{"compound": "KHgSe", "space_group": "C2/m", "method": "r²SCAN", "formation enthalpy [eV atom⁻¹]": -0.8}
{"compound": "beta-PbO2", "space_group": "P42/mnm", "system": "(100) surface, 5.0 Å film", "method": "GGA-PBEsol", "surface energy σ [J/m^2]": 0.8}
{"compound": "Ga2PBi (1 1 0) surface", "space_group": "I-42d", "system": "8.3 Å thick layer", "method": "WC", "E_vac − E_CBM [eV]": 3.9}
{"compound": "MgNi5 (0 1 0) surface", "space_group": "Cmmm", "system": "10.7 Å thick layer", "method": "GGA-PBEsol", "magnetization M [μB/atom]": 0.4}